Crystal, Space group, Case, Method, Remark, Result
RbAlSbH, R3m, "neutral point defect Va_Rb, pure-element reservoirs, 32-atom supercell", GAM, doubtful: it includes the strain energy of another functional's geometry, formation enthalpy 1.58 eV
disilver carbonate (Ag₂CO₃), P2₁/m, "point defect Ga_Ag, substituted fraction x = 1/12", MS-B86bl, doubtful: it includes the strain energy of another functional's geometry, ΔE_sub -1.36 eV
BaZn₂AsSb (100) surface, P4/nmm, thickness t = 9.7 Å, mBEEF, doubtful, workfunction 3.52 eV
SnGe₃, I4̄2d, "neutral point defect Hᵢ, 32-atom simulation cell", HSE06, -, average DOS within approximately ±0.4 eV of the Fermi level 0.134 states/eV per atom
Ta₂Fe₃Ni, R3̄m, "point defect Mo_Ta, substituted fraction x = 1/8", PBEsol, -, average DOS within approximately ±0.4 eV of the Fermi level 1.092 states/eV per atom; spin polarisation in the vicinity of the Fermi level 9.16 %; net magnetic moment of the simulation cell (spin only) 12 μ_B; maximum local spin moment 1.262 μ_B
Pt₆Te₇I, Cm, two solute atoms near each other, HSE06, -, average DOS within approximately ±0.4 eV of the Fermi level 0.265 states/eV per atom
B2 TiRu, Pm3̄m, "point defect Y_Ru, substituted fraction x = 1/16", r2SCAN, -, ΔE_sub 4.57 eV
LaRh4Sn6, I-42m, -, BLYP, -, calculated band gap Eg 0.00 eV
Mg₂La₃Ag (110) surface, P4/mmm, thickness t = 11.0 Å, HSEsol, -, average DOS within approximately ±0.2 eV of the Fermi level 0.875 states/eV per atom
ScZr₃Ru₄, R3̄m, "point defect Nb_Sc, substituted fraction x = 1/4", r2SCAN+rVV10, -, ΔE_sub 0.77 eV
Pt₄Ag (0001) surface, R3̄m, thickness t = 11.6 Å, PBEsol, -, workfunction 5.92 eV
RuCo₂Ni₃Al₆, Pmm2, -, PBEsol, -, longitudinal wave speed cL in a polycrystal 6.965 km s⁻¹; transverse elastic wave velocity in the polycrystal 3.877 km s⁻¹; elastic Debye temperature θD 563.7 K
barium nickel trioxide (BaNiO₃), P6₃mc, "point defect Pb_Ni, substituted fraction x = 1/6", GW (G0W0@r2SCAN), -, calculated largest Eg near the Fermi energy 3.006 eV; calculated E_LUMO − E_HOMO 3.006 eV
Mg2Ir2Si, C2/m, "Au substituting for Ir, 1 in 12", r2SCAN+SOC, doubtful: it includes the strain energy of another functional's geometry, ΔE_sub 1.31 eV
Sc2FeC2, C2/m, "(010) surface, 9.2 Å film", SevenNet-l3i5 (machine-learned potential), -, γ_surf 1.17 J/m²
PtAgCu₂, I4/mmm, "point defect Ni_Cu, substituted fraction x = 1/16", HSE06, -, ΔE_sub 0.68 eV